{"formula": "K₃AuTe", "sg": "Pnma, orthorhombic", "xc": "HSE06", "calculated minimum direct band gap [eV]": 2.44, "calculated SOC-corrected band gap [eV]": 2.22}